DFT results

[rev-vdW-DF2 on r2SCAN+rVV10 geometries] Al₂O₃ in the amorphous state, reaction Al-O + HCl → Al-Cl + H-O of one molecule with one Al-O bond, one bond chosen for a low-lying TS, d(Al–O) = 1.88 Å, ∠Al–O–Al = 94° and 131° from this bond, 5 O on the attacked Al, 3 Al on the leaving O (remark: the same calculation in r2SCAN+rVV10 missed its lab check on reaction energies; a learned potential made the glass; other bonds change too; the search is unsure in glasses with a metal; the molecule falls apart with no barrier; the attacked bond doesn't fully break): reaction energy (from the free gas and the empty glass, negative if favourable) = -0.21 eV
[DD-PBE0 on HSE06 geometries] silicon-I, defect pair of substitutional In and interstitial C, charge 0, spin 1/2, about Cs symmetry, nucleus: Si with 4 Si at 2.32 to 2.36 Å, 3.36 Å from the atom with the most spin, mean of 2 alike (remark: sensitive to the k-mesh; the isotropic part lacks core polarization): isotropic ²⁹Si hyperfine coupling a = -44.8 MHz, axial ²⁹Si hyperfine coupling b (A∥ = a + 2b) = -5.19 MHz
[r2SCAN ΔSCF on r2SCAN+rVV10 geometries] adsorbate-free Cu(111), C atom (in C4FeO4; bonded to O and Fe, and to Cu of the surface; one of 2 alike) of reacted Fe(CO)5 (split into C4FeO4 (on Cu) and CO (on Cu)), surface coverage 1.14 nm⁻² (remark: not checked against measurements; other products may be lower): core-level C 1s binding-energy shift (relative to C bonded to O and Fe in gaseous Fe(CO)5, the mean over its unlike such atoms, after adding the adsorbate-free surface's work function) = -3.30 eV, initial-state part of the C 1s shift (relative to C bonded to O and Fe in gaseous Fe(CO)5, the mean over its unlike such atoms, after adding the adsorbate-free surface's work function) = -0.27 eV, final-state (screening) part of the C 1s shift (relative to C bonded to O and Fe in gaseous Fe(CO)5, the mean over its unlike such atoms, after adding the adsorbate-free surface's work function) = -3.03 eV
[ωB97M-V//r2SCAN+rVV10] O₃ adsorbed on single-layer MoS₂ without a substrate, molecular adsorption, coverage 0.72 nm⁻² (remark: not checked against measurements; at best metastable, as a reacted form is lower in r2SCAN+rVV10): adsorption energy (negative if bound) = -0.18 eV